At the hybrid DFT (HSE06) level, RuGe2 [C2/m] (remark: doubtful) shows a theoretical smallest direct gap of 0.560 eV.
At the DFT (PBEsol) level, AlAuSeTe [I2_12_12_1] (remark: without LO-TO splitting) shows a highest zone-center phonon frequency of 330 cm-1.